Simulation summary

HSE gives Hf on Ge's site in diamond-cubic Ge in Fd-3m a closest hafnium–germanium distance, charge state 0 of 2.63 Å and a displacement of Hf from the lattice site in charge state 0 of 2.07 Å.